Simulation summary

Within LDA, LaPd3S4 (lanthanum palladium sulfide) [Pm-3n] is found to have a calculated bandgap energy of 0.00 eV. Cd8Cu16PbSi7Te8S24 [Cm] was studied in r2SCANh, where its calculated bandgap energy equals 1.08 eV. Sn5Hg6Cu12SiTe24 [C2] was studied in HSEsol, where its calculated bandgap energy equals 0.49 eV. Within evGW0, La4O4TeSe [P4/mmm] is found to have a calculated bandgap energy of 3.68 eV. Re2B3 (rhenium boride) [P-3m1] was studied in r2SCAN, where its calculated bandgap energy equals 0.00 eV. Within HSE06, Cd5Sn3Ge2N10 [Pna21] is found to have a calculated bandgap energy of 1.31 eV. Al2GeTe2 [P-3m1] was studied in r2SCAN+rVV10, where its calculated bandgap energy equals 0.93 eV. CsRb2KTe2O6 [P-3] was studied in r2SCAN+rVV10, where its calculated bandgap energy equals 3.96 eV. ZnMgSi2As4 [I-4] was studied in HSE06, where its calculated bandgap energy equals 1.81 eV. Within HSE06, Na2BaTe2 (sodium barium telluride) [P-3m1] is found to have a calculated bandgap energy of 3.23 eV. Within HSE06+D3, B15PN16 [P63mc] is found to have a calculated bandgap energy of 3.78 eV. ScPb [I41/amd] was studied in r2SCAN, where its calculated bandgap energy equals 0.00 eV.